| Compound | Space group | System | Functional | Remark | Result |
|---|---|---|---|---|---|
| trigonal GaAl2 | P-3m1, No. 164 | -1.2% (0001) biaxial strain | PBEsol | doubtful: the k-mesh, or the interpolation on it, may be too coarse | c 7.074 Å; density ρ 4.187 g/cm^3; average nearest-neighbor distance 2.830 Å; shortest Ga–X distance (X in the first shell) 2.830 Å; maximum distance from Ga to its first-shell neighbors 2.881 Å; out-of-plane strain ε⊥ for the (0001) orientation 0.531 % |
| rhombohedral InGa2AlSb4 | R3m, No. 160 | - | PET-MAD-S 1.6 (machine-learned potential) | - | min. optical phonon freq. at Γ (imag. as negative) 32.11 1/cm |